Calculated properties

[r2SCAN with semicore states] In-Ga-O in the amorphous phase (In:Ga at. ratio 2:1), O atom (bonded to 3 In and 1 Ga at 1.97 to 2.22 Å), defect-free, melt-quenched sample 3 (remark: such values missed their lab check; a learned potential made the glass): ¹⁷O quadrupole coupling C_Q (eQV_zz/h) = 1.61 MHz
[ωB97M-V/C-PCM//B3LYP-D4] N(CH3)4⁺-assisted Si–N cleavage by aqueous OH⁻ in the Si(CH3)(OH)2-NHSiH3 model of SiCN, associative route in 1 M pre-associated etchant with 3 extra explicit solvent waters (remark: this method missed its lab check; ωB97M-V's Si-N barriers are far below those from measured etch rates): activation free energy at 25 °C (largest rise from the reactants or any earlier minimum) = 65.1 kJ mol⁻¹, per-bond log10 TST rate (rate in s⁻¹) for 1 M preassociated etchant at T = 25 °C = 1.4
[r2SCAN+rVV10] Pt(111)/w-Al0.67Sc0.33N(0001)/Pt(111) capacitor in short circuit, 8 cation planes thick, ordered alloy with zigzag chains of the rarer cation, fcc Pt strained to fit the film, abrupt single-domain model, with Al in place of the metal of the electrode's first plane at its top interface, polarized away from the top interface, at the interface that the polarization points toward (remark: not checked against measurements; an electrode reconstructed): distance along the interface normal from the film's last cations to the 1st electrode layer = 2.40 angstrom, rumpling of the electrode's first atomic plane = 0.10 angstrom, QTAIM charge per unit area on the closer half of the electrode = -9.16 e/nm², average Bader charge per N atom in the film's outermost N layer = -2.17 e, maximum vertical offset Δz of the film's N from its outermost cations (positive toward the electrode) = -0.44 angstrom
[RPBE on r2SCAN geometries] hexagonal niobium nitride (P-6m2), bismuth-for-niobium substitution (remark: not checked against measurements): heat of solution of bismuth (references: bulk Bi and bulk Nb) = 6.46 eV
[r2SCAN on r2SCAN+rVV10 geometries] hydroxylated (001) face of monoclinic-phase HfO2 bearing 7.6 bridging OH groups per square nanometer, C atom (bonded to O and 2 C; one of 2 alike) of intact adsorbed acetylacetone (enol), adsorption density 0.95 nm⁻² (remark: at best metastable, as a reacted form is lower; less sure, as electrons probably drifted into a level that the hole pulls down): Bader charge on C in the core-hole state, including the charge of the hole = -0.31 e, extra electrons in the adsorbate's Bader volumes with the core hole relative to the ground state (overestimate of charge transfer) = 0.17
[DFT (r2SCAN)] Ga-Zn-O in the amorphous phase (Ga:Zn at. ratio 1:5), O atom (bonded to 1 Ga and 3 Zn; 2.79 Å from the defect) at an O vacancy (charge 0; the missing O was bonded to 4 Zn; nearest metals Zn at 1.5 Å, Zn at 1.7 Å, Zn at 2.4 Å, Zn at 2.9 Å and Zn at 3.0 Å) (remark: such values missed their lab check; a learned potential made the glass; includes a lasting rearrangement of the glass): ¹⁷O quadrupole coupling C_Q (eQV_zz/h) = -1.53 MHz, electric field gradient asymmetry parameter = 0.73
[ωB97X-D3(BJ)] encounter complex for gas-phase conversion of IrH2F4 and AlH3 into IrH3F3 and AlH2F by ligand exchange, spin multiplicity 2: F–Al bond length (additional bond between the reactants) = 1.84 angstrom, MBO(F–Al) for the additional bond between reactants 1 and 2 = 0.60, Hirshfeld partial charge summed over the first reactant's atoms = -0.13 e, sum of atomic spin populations over the first reactant = 0.03
[PBE0-D3(BJ)//ωB97X-D3(BJ)] reactant complex of the gas-phase protolysis Rh(C2H4)2(acac) + PH3 → Rh(C2H4)2(PH2) + Hacac, singlet; Hacac: acetylacetone (enol), acac: acetylacetonate (remark: not checked against measurements): ΔH(298 K) relative to separated reactants = -49.9 kJ mol⁻¹
[HSE06 ΔSCF on r2SCAN+rVV10 geometries] hydroxylated α-Al2O3(0001) termination with 15.3 μ-OH/nm², Hf atom (in a molecule with no bond to the surface; bonded to 4 N) of intact adsorbed Hf(NEtMe)4, adsorption density 0.73 nm⁻² (remark: not checked against measurements; less sure for a transition metal in a compound): Hf 4f7/2 core-level shift (CLS) referenced to Hf coordinated by 4 N in the free Hf(NEtMe)4 molecule = -0.30 eV
[DFT (PBEsol)] W-doped Σ11 (332)[1-10] symmetric tilt grain boundary in fcc Cu, solute concentration at the boundary of 1 atom/1.20 nm² (remark: only its sign in r2SCAN was checked against measurements): Rice-Wang change in work of separation per solute atom, solute at its most stable site on either fracture surface (negative if embrittling) = 0.19 eV
[G0W0@ωB97X-D3(BJ)//ωB97X-D3(BJ)] gaseous Mo(iPr)F5, name: pentafluoro(isopropyl)molybdenum (remark: not checked against measurements): IE of occupied level 19, numbered from the top with degenerate levels merged = 25.9 eV, IE of occupied level 20, numbered from the top with degenerate levels merged = 35.9 eV, IE of occupied level 21, numbered from the top with degenerate levels merged = 36.6 eV
[DFT (r2SCAN)] bixbyite indium(III) oxide, cobalt-for-indium substitution, S6-symmetric In site, q = +1, 1 unpaired electron(s): Co displacement from the ideal lattice site = 0.00 angstrom
[optB88-vdW//rev-vdW-DF2] reaction SiH2I2* → SiHI2* + H* on Si-terminated CoSi2(111) precovered with 1.8 PF3 per nm², supercell area of 1.12 nm² (remark: the same calculation in rev-vdW-DF2 missed its lab check on clean surfaces' barriers): forward barrier Ea,fwd, referenced to the adsorbed reactant = 0.61 eV, reverse activation barrier from the separately adsorbed products = 1.40 eV
[RPBE] interstitial B at the (103)[010] symmetric tilt grain boundary in C11b WSi2, one solute atom per 1.00 nm² (remark: not checked against measurements): energy of the solute at its most stable segregation site minus that at an interstitial site in bulk WSi2 = -1.61 eV
[DFT (PBEsol)] F diffusion along the Σ17 (530)[001] symmetric tilt grain boundary in bcc W (remark: the same calculation in r2SCAN missed its lab check): barrier to interstitial diffusion of F along [001] = 0.61 eV, barrier to interstitial diffusion of F along [3-50] = 1.66 eV
[RPBE//rev-vdW-DF2] surface reaction AlCl3(ads) → AlCl2(ads) + Cl(ads) on Al/Ir-terminated IrAl(110) with 15.6 Ir adatoms per nm², supercell area of 1.02 nm² (remark: an adsorbed state may be short-lived): forward barrier Ea,fwd, referenced to the adsorbed reactant = 0.24 eV
[hybrid DFT (HSE06)] hexagonal La2O3 (P-3m1), Mn on La's site, charge -1, spin 5/2, about C3v symmetry, nucleus: La with 7 O at 2.37 to 2.82 Å, 3.91 Å from the atom with the most spin, mean of 6 alike (remark: hardly checked against measurements for such a metal; the isotropic part lacks core polarization): principal ¹³⁹La hyperfine coupling of smallest magnitude = 0.12 MHz, intermediate-magnitude principal value of the ¹³⁹La hyperfine tensor = 0.38 MHz, principal ¹³⁹La hyperfine coupling of largest magnitude = 0.67 MHz
[ωB97M-V/SMD//B3LYP-D4] TS1 of aqueous Ti-N scission by HF in the surface-oxidised Ti nitride cluster model TiF3-NH2, 3 further explicit waters, etchant at 1 mol/L, a path on which the metal first binds the new group; at this point: Ti-F forms and H transfer: Ti–N(leaving group) Wiberg bond index = 0.40, charge of the central Ti in Knizia's intrinsic atomic orbital scheme = 1.64 e, IAO charge on the leaving N = -0.79 e
[r2SCAN+rVV10] Ru(0001) covered by a quarter monolayer of hcp-hollow O in a (2×2) structure, band of the antisymmetric deformation of CH3 bonded to N (mixed with the umbrella of CH3 bonded to N; the highest in wavenumber of 3 such; one mode per cell) at the reacting site after the step SiMe3(NMe2) → SiMe3* + NMe2*, 1.0 nm² surface cell (remark: the product may have lower forms): share of the assigned vibration in the band = 65 %
[r2SCAN on HSE06 geometries] hexagonal gallium nitride, defect pair of a manganese-for-gallium substitution and a tin-for-gallium substitution, charge 0, spin 5/2, about C1 symmetry, nucleus: Ga with 4 N at 1.90 to 1.98 Å, 3.23 Å from the atom with the most spin, the lower in isotropic coupling's size of 2 such (remark: the isotropic part lacks core polarization; in a test radical the isotropic part was over 25% off the all-electron value): ⁶⁹Ga isotropic hyperfine coupling = 11.3 MHz, ⁶⁹Ga anisotropic hyperfine parameter b (A∥ = a + 2b) = 0.67 MHz
[optB88-vdW//rev-vdW-DF2] SiH2Cl2 adsorbate on the Si termination of TaSi2(10-12) with an existing CH3 adlayer (7.9 CH3 nm⁻²), supercell area of 1.53 nm² (remark: the same calculation in rev-vdW-DF2 missed its lab check on clean surfaces; the surface itself rearranges; an adsorbed state may be short-lived; it may split as it lands; the layer has a lower arrangement that the search missed): adsorption energy ΔE_ads (exothermic negative) = -0.48 eV
[ωB97M-V/SMD//B3LYP-D4] third transition state in the aqueous cleavage of the Si-O bond of Si(CH3)F2-OSiH3 (a cluster model of a low-k organosilicate) by HF2⁻, 3 further explicit waters, etchant at 1 mol/L, associative path; at this point: Si-O breaks (remark: the vibrations don't confirm a saddle): Si–O(leaving group) Wiberg bond index = 0.14, charge of the central Si in Knizia's intrinsic atomic orbital scheme = 1.98 e, IAO charge on the leaving O = -0.92 e
[binary-encounter-Bethe (BEB) theory on Hartree-Fock orbitals with an ωB97M-V threshold] gaseous LaCl2(OSiMe3), name: dichloro(trimethylsiloxo)lanthanum (remark: not checked against measurements): rate coefficient for ionization by electron impact (Maxwell–Boltzmann distribution, k_BT_e = 2 eV) = 4.9e-16 m³/s, rate coefficient for ionization by electron impact (Maxwell–Boltzmann distribution, k_BT_e = 3 eV) = 4.5e-15 m³/s, rate coefficient for ionization by electron impact (Maxwell–Boltzmann distribution, k_BT_e = 5 eV) = 3.1e-14 m³/s, rate coefficient for ionization by electron impact (Maxwell–Boltzmann distribution, k_BT_e = 10 eV) = 1.7e-13 m³/s
[DFT (r2SCAN)] low-density amorphous InGaZnO4 (5.24 g/cm³), O atom (bonded to 1 In, 1 Ga and 1 Zn; 3.48 Å from the defect) at an O vacancy holding one H (charge -1; as H on metal; the missing O was bonded to 1 In, 1 Ga and 1 Zn; nearest metals Ga at 1.5 Å, Zn at 1.7 Å, In at 2.3 Å, Zn at 3.0 Å and Zn at 3.3 Å) (remark: not checked against measurements; a learned potential made the glass; it may ionize in a larger cell; metals trap two of the electrons, and in HSE06 such forms are almost never as stable as charge +1; without the cell's charged background, about 0.2 eV higher per unit of positive charge; with the core hole its sign may differ): O 1s XPS binding energy shift (initial-state approximation) referenced to the mean of all O sites in the defect-free film = -0.19 eV, change in the atom's initial-state O 1s binding energy on introducing the defect = -0.05 eV
[r2SCAN+rVV10] pristine Mo(110), band of the antisymmetric W-Cl stretch of Cl bonded to Mo and W (one mode per cell) at the reacting site after the step WCl5 → WCl4* + Cl*, 1.1 nm² surface cell (remark: such values missed their lab check in r2SCAN+rVV10; the product may have lower forms): ω_harm = 308 cm^-1
[transition-state theory on HSE06-D3(BJ)//r2SCAN+rVV10 with a CCSD(T) cluster correction] SiO2(101) (α-cristobalite, 4.9 Cl/nm²), etch step (*O)SiCl3 + HCl(g) + H2O(g) → *OH + H2O(g) + SiCl4(g) (HCl breaking the last Si-O back bond, with H2O as the proton's relay; once the site has reacted with 2 HCl), cell area 1.63 nm² (remark: r2SCAN+rVV10 missed its lab check on barriers): base-10 logarithm of the first-order rate constant in s⁻¹ for reaction of the adsorbed reactant at 25 °C = -20.2, base-10 logarithm of the first-order rate constant in s⁻¹ for reaction of the adsorbed reactant at 250 °C = -7.0, base-10 logarithm of the first-order rate constant in s⁻¹ for reaction of the adsorbed reactant at 600 °C = -0.1
[a mean-field microkinetic model on rev-vdW-DF2 (worse than guessing on published processes)] thermal ALD of CuAl on Al/Cu-terminated η2-CuAl(001) (axes b < c < a) from Cu(acac)2, then Al(CH3)3, then H2, doses: 10 Pa for 2 s then 100 Pa for 10 s then 100 Pa for 10 s, with 5 s purges, acac: acetylacetonate (remark: this model missed its lab check; growth from the precursor alone may be false; the precursor already loosens a ligand as it lands; the model has no sink for the precursor's carbon, so any that stays limits growth; saturation is unsure, as dense layers rebuild the surface; no growth of CuAl, with solid Al2O3 favoured; that may be false, as this functional puts deposition too far uphill; not yet steady): net Al gain per ALD cycle at a substrate temperature of 300 °C = 0.041 atoms/nm², net Cu gain per ALD cycle at a substrate temperature of 300 °C = 0.020 atoms/nm²
[ωB97M-V/SMD//B3LYP-D4] aqueous wet-etch step cleaving the Ti-N bond of Ti(OH)3-NH2 with HO2⁻ as an intact O-O-bonded species, Ti(OH)3-NH2 representing the oxidised surface of Ti nitride, plus 3 explicit H2O, etchant conc. 1 M, route beginning with attachment of the incoming group to the metal (remark: this method missed its lab check; the metal has fewer neighbors than in many solids, so may react far more easily than its film; the metal may hold too few waters; ωB97M-V's barriers on metals are below measured ones): activation free energy at 25 °C (largest rise from the reactants or any earlier minimum) = 23.8 kJ mol⁻¹, log10 of the pseudo-first-order Eyring rate constant per bond in s⁻¹ at 25 °C and 1 mol/L etchant = 8.6
[PBEsol on HSE06 geometries] w-aluminum nitride, defect pair of an yttrium-for-aluminum substitution and a zirconium-for-aluminum substitution, charge -1, spin 1, about Cs symmetry, nucleus: Al with 4 N at 1.86 to 1.94 Å, 3.31 Å from the atom with the most spin (remark: sensitive to the k-mesh): ²⁷Al quadrupolar coupling constant = 5.48 MHz, integrated spin magnetization in the atom's Voronoi volume = 0.009 electrons
[DFT (r2SCAN)] HZO (Pc), defect pair of a strontium-for-hafnium substitution and a vacancy on the oxygen sublattice, polar orthorhombic phase, Hf and Zr in alternate (001) planes, charge -2, on the O site with 2 Hf at 2.04 to 2.13 Å and 1 Zr at 2.17 Å, atom: O with 2 Zr at 2.08 to 2.22 Å, 1 Hf at 2.12 Å and 1 Sr at 2.52 Å, 2.5 Å from the defect (remark: the vacancy's electrons may be shared out unevenly): ground-state q_Bader(O) = -1.34 e, change in O Bader charge relative to the perfect crystal = 0.00 e
[PBEsol on r2SCAN geometries] Sn atom dissolved interstitially in amorphous MoN, optimized from starting points in the largest free-volume pockets, avg. over sites (remark: the same calculation in r2SCAN missed its lab check; a learned potential made the glass; other atoms move most in some hops; some hops don't start from their lowest state; single hops understate the barrier to diffusion): energy barrier of the most facile single hop = 1.84 eV, insertion energy at the transition state of the easiest hop, with respect to bulk Sn = 2.92 eV
[DFT (PBEsol)] a 6-atom Sn cluster on Pt(111), unreacted with the surface (remark: the same calculation in r2SCAN+rVV10 missed its lab check; a larger cell may hold a lower, longer shape): energy of the heaped or upright form relative to the flat-lying form = 1.72 eV